Calculated properties

Formula & Case & Functional & Remark & Result \\
\hline
gas-phase ion-pair formation e⁻ + Hf(OMe) → Hf⁺ + OCH3⁻ + e⁻ & - & B2GP-PLYP-D3(BJ)//ωB97X-D3(BJ) & not checked against measurements; an atom's spin-orbit lowering may be too small & thermochemical reaction threshold ΔE(0 K) 10.30 eV \\
a-Si$_{3}$N$_{4}$ with 4.3 NH$_{2}$/nm² and 4.3 NH/nm² & reaction N-H* + APTES → N-Si(OEt)2(C3H8N)* + EtOH (APTES = (3-aminopropyl)triethoxysilane), surface cell area 1.16 nm² & HSE06-D3(BJ)//r2SCAN+rVV10 & r2SCAN+rVV10 missed its lab check on barriers; a higher saddle may lie on the way; crowded by its periodic images; its edge-sharing tetrahedra may be unusually reactive; one patch of a glass that a learned potential made; the slab has a lower form & activation energy from the adsorbed state 1.50 eV \\
La on Si's site in a stack of amorphous SiO2 between TiN(001) electrodes with 1.7 more O per nm² & 2.9 Å from the electrode's outer plane at interface 1, at a site bonded to 1 N + 3 O, 8.6×10¹³ per cm² & DFT-PBEsol & one site in one model; the defect moves or rebonds away from this site & change in the electrode's Bader electron count caused by the defect -0.68; atoms-in-molecules (AIM) net charge on the lanthanum atom 2.06 e \\
elementary step SiHI* → SiH* + I* on the Si-terminated (011) surface of IrSi (axes b < a < c) & - & harmonic transition-state theory on rev-vdW-DF2 & this method missed its lab check on barriers & decadic logarithm of the forward rate coefficient in s⁻¹ at 200 °C 8.7; decadic logarithm of the forward rate coefficient in s⁻¹ at 300 °C 9.4; decadic logarithm of the forward rate coefficient in s⁻¹ at 400 °C 9.9; log10 of the backward rate constant in site⁻¹ s⁻¹ at 300 °C and unit coverages 10.0 \\